With r²SCAN+U, Reuss's bound at 300 K, we obtain for Mn3Ni2O8 (C2/m) a bulk modulus at room temperature (Reuss average, r2SCAN+U) of 141.8 GPa.
Calculations on CuMnVO4 (Cmcm) with r²SCAN+U+rVV10, Reuss's bound at 300 K yield a bulk modulus at room temperature (Reuss average, r2SCAN+U) of 119.9 GPa.